According to r2SCAN-D4//PBE0-D3(BJ), the gas-phase reaction Mo(NtBu)2(StBu)2 → Mo(NtBu)2(StBu) + StBu (remark: not checked against measurements) has a bond dissociation enthalpy at 298 K of 336.2 kJ/mol.

At the PBE0-D3(BJ) level, the gas-phase reaction ReI(CO)5 → Re(CO)5 + I shows a bond dissociation enthalpy at 298 K of 249.6 kJ/mol and a reaction entropy at 298 K and 1 bar of 138 J/(mol K).

According to CCSD(T)//PBE0-D3(BJ), the gas-phase reaction ReCp(CO)2(N2) → ReCp(CO)2 + N2 (remark: not checked against measurements) has a bond dissociation enthalpy at 298 K of 140.3 kJ/mol.

At the ωB97M(2)//PBE0-D3(BJ) level, the gas-phase reaction SnH3(SH) → SnH3 + SH (remark: not checked against measurements) shows a bond dissociation enthalpy at 298 K of 308.2 kJ/mol.

At the ωB97M-V//PBE0-D3(BJ) level, the gas-phase reaction AlH3(thf) → AlH3 + THF (thf: tetrahydrofuran) (remark: this method missed its lab check) shows a bond dissociation enthalpy at 298 K of 104.4 kJ/mol, a Gibbs energy of reaction at 298 K and 1 bar of 62 kJ/mol, a Gibbs energy of reaction at 500 K and 1 bar of 33 kJ/mol and a Gibbs energy of reaction at 700 K and 1 bar of 4 kJ/mol.

According to PBE0-D3(BJ), the gas-phase reaction Sn(iBu)4 → Sn(iBu)3 + iBu has a bond dissociation enthalpy at 298 K of 270.2 kJ/mol and a reaction entropy at 298 K and 1 bar of 213 J/(mol K).

According to ωB97M-V//PBE0-D3(BJ), the gas-phase reaction Hf(NHtBu)(NMe2)3 → Hf(NMe2)3 + NHtBu (remark: not checked against measurements) has a bond dissociation enthalpy at 298 K of 430.2 kJ/mol, a Gibbs energy of reaction at 298 K and 1 bar of 373 kJ/mol, a Gibbs energy of reaction at 500 K and 1 bar of 331 kJ/mol and a Gibbs energy of reaction at 700 K and 1 bar of 290 kJ/mol.

At the CCSD(T)//PBE0-D3(BJ) level, the gas-phase reaction InH2(vinyl) → InH2 + vinyl (remark: not checked against measurements) shows a bond dissociation enthalpy at 298 K of 304.8 kJ/mol.

According to ωB97M-V//PBE0-D3(BJ), the gas-phase reaction GaI → Ga + I (remark: not checked against measurements; spin-orbit coupling is treated only roughly) has a bond dissociation enthalpy at 298 K of 318.1 kJ/mol, a Gibbs energy of reaction at 298 K and 1 bar of 291 kJ/mol, a Gibbs energy of reaction at 500 K and 1 bar of 273 kJ/mol and a Gibbs energy of reaction at 700 K and 1 bar of 253 kJ/mol.

At the PBE0-D3(BJ) level, the gas-phase reaction IrCp(CO)(OH2) → IrCp(OH2) + CO (remark: not checked against measurements) shows a bond dissociation enthalpy at 298 K of 291.1 kJ/mol and a reaction entropy at 298 K and 1 bar of 176 J/(mol K).

According to ωB97M-V//PBE0-D3(BJ), the gas-phase reaction SiF(OH)3 → Si(OH)3 + F has a bond dissociation enthalpy at 298 K of 686.0 kJ/mol, a Gibbs energy of reaction at 298 K and 1 bar of 644 kJ/mol, a Gibbs energy of reaction at 500 K and 1 bar of 615 kJ/mol and a Gibbs energy of reaction at 700 K and 1 bar of 587 kJ/mol.

At the PBE0-D3(BJ) level, the gas-phase reaction GaF3(OH2) → GaF3 + H2O (remark: this method missed its lab check) shows a bond dissociation enthalpy at 298 K of 99.0 kJ/mol and a reaction entropy at 298 K and 1 bar of 124 J/(mol K).

At the CCSD(T)//PBE0-D3(BJ) level, the gas-phase reaction In(SiMe3)Cl2 → InCl2 + SiMe3 (remark: not checked against measurements) shows a bond dissociation enthalpy at 298 K of 276.2 kJ/mol.

According to PBE0-D3(BJ), the gas-phase reaction MoCl5(OiPr) → MoCl5 + OiPr (remark: not checked against measurements) has a bond dissociation enthalpy at 298 K of 189.0 kJ/mol and a reaction entropy at 298 K and 1 bar of 186 J/(mol K).

At the ωB97M-V//PBE0-D3(BJ) level, the gas-phase reaction W(NtBu)2(OiPr)2 → W(NtBu)2(OiPr) + OiPr (remark: not checked against measurements) shows a bond dissociation enthalpy at 298 K of 423.9 kJ/mol, a Gibbs energy of reaction at 298 K and 1 bar of 359 kJ/mol, a Gibbs energy of reaction at 500 K and 1 bar of 313 kJ/mol and a Gibbs energy of reaction at 700 K and 1 bar of 267 kJ/mol.

At the r2SCAN-D4//PBE0-D3(BJ) level, the gas-phase reaction Li(iPr-amd) → Li + iPr-amd (iPr-amd: N,N'-diisopropylacetamidinato) (remark: not checked against measurements) shows a bond dissociation enthalpy at 298 K of 348.9 kJ/mol.

At the CCSD(T)//PBE0-D3(BJ) level, the gas-phase reaction BMe2(CH2Ph) → BMe2 + CH2Ph (remark: not checked against measurements) shows a bond dissociation enthalpy at 298 K of 378.5 kJ/mol.

At the ωB97M-V//PBE0-D3(BJ) level, the gas-phase reaction AlH2(NCO) → AlH2 + NCO (remark: not checked against measurements) shows a bond dissociation enthalpy at 298 K of 524.5 kJ/mol, a Gibbs energy of reaction at 298 K and 1 bar of 479 kJ/mol, a Gibbs energy of reaction at 500 K and 1 bar of 447 kJ/mol and a Gibbs energy of reaction at 700 K and 1 bar of 415 kJ/mol.

According to PBE0-D3(BJ), the gas-phase reaction PH → P + H has a bond dissociation enthalpy at 298 K of 300.8 kJ/mol and a reaction entropy at 298 K and 1 bar of 82 J/(mol K).

According to r2SCAN-D4//PBE0-D3(BJ), the gas-phase reaction SnH3(NMe2) → SnH2(NMe2) + H has a bond dissociation enthalpy at 298 K of 275.0 kJ/mol.

At the ωB97M-V//PBE0-D3(BJ) level, the gas-phase reaction AsCl2(SMe) → AsCl2 + SMe (remark: not checked against measurements) shows a bond dissociation enthalpy at 298 K of 236.9 kJ/mol, a Gibbs energy of reaction at 298 K and 1 bar of 187 kJ/mol, a Gibbs energy of reaction at 500 K and 1 bar of 152 kJ/mol and a Gibbs energy of reaction at 700 K and 1 bar of 117 kJ/mol.

At the ωB97M(2)//PBE0-D3(BJ) level, the gas-phase reaction Ge(NH2)2(NMe2)2 → Ge(NH2)2(NMe2) + NMe2 (remark: not checked against measurements) shows a bond dissociation enthalpy at 298 K of 318.0 kJ/mol.

According to ωB97M-V//PBE0-D3(BJ), the gas-phase reaction HfI → Hf + I (remark: not checked against measurements; spin-orbit coupling is treated only roughly) has a bond dissociation enthalpy at 298 K of 292.2 kJ/mol, a Gibbs energy of reaction at 298 K and 1 bar of 265 kJ/mol, a Gibbs energy of reaction at 500 K and 1 bar of 246 kJ/mol and a Gibbs energy of reaction at 700 K and 1 bar of 227 kJ/mol.

According to PBE0-D3(BJ), the gas-phase reaction ZrCp2(NEtMe)2 → ZrCp2(NEtMe) + NEtMe (remark: not checked against measurements) has a bond dissociation enthalpy at 298 K of 273.6 kJ/mol and a reaction entropy at 298 K and 1 bar of 227 J/(mol K).

According to CCSD(T)//PBE0-D3(BJ), the gas-phase reaction TiF4(NCMe) → TiF4 + MeCN (NCMe: acetonitrile) (remark: not checked against measurements) has a bond dissociation enthalpy at 298 K of 52.6 kJ/mol.

According to r2SCAN-D4//PBE0-D3(BJ), the gas-phase reaction BCl(NH2)2 → BCl(NH2) + NH2 (remark: not checked against measurements) has a bond dissociation enthalpy at 298 K of 506.9 kJ/mol.

At the PBE0-D3(BJ) level, the gas-phase reaction Zr(NMe2)3(dmae) → Zr(NMe2)3 + dmae (dmae: 2-dimethylaminoethoxo) (remark: not checked against measurements) shows a bond dissociation enthalpy at 298 K of 480.9 kJ/mol and a reaction entropy at 298 K and 1 bar of 217 J/(mol K).

According to ωB97M(2)//PBE0-D3(BJ), the gas-phase reaction Cr(PF3)3 → Cr(PF3)2 + PF3 (remark: this method missed its lab check; a ground state's spin is unsure) has a bond dissociation enthalpy at 298 K of 121.8 kJ/mol.

At the r2SCAN-D4//PBE0-D3(BJ) level, the gas-phase reaction Ru(vtms)(CO)4 → Ru(CO)4 + SiMe3(vinyl) (vtms: vinyltrimethylsilane) (remark: this method missed its lab check) shows a bond dissociation enthalpy at 298 K of 131.4 kJ/mol.

At the r2SCAN-D4//PBE0-D3(BJ) level, the gas-phase reaction ZnCl(OtBu) → ZnCl + OtBu (remark: not checked against measurements) shows a bond dissociation enthalpy at 298 K of 336.2 kJ/mol.

According to ωB97M-V//PBE0-D3(BJ), the gas-phase reaction B(nPr)Cl2 → BCl2 + nPr (remark: not checked against measurements) has a bond dissociation enthalpy at 298 K of 439.4 kJ/mol, a Gibbs energy of reaction at 298 K and 1 bar of 383 kJ/mol, a Gibbs energy of reaction at 500 K and 1 bar of 344 kJ/mol and a Gibbs energy of reaction at 700 K and 1 bar of 304 kJ/mol.

According to ωB97M(2)//PBE0-D3(BJ), the gas-phase reaction Ti(NH2)(NMe2)3 → Ti(NMe2)3 + NH2 (remark: not checked against measurements) has a bond dissociation enthalpy at 298 K of 385.5 kJ/mol.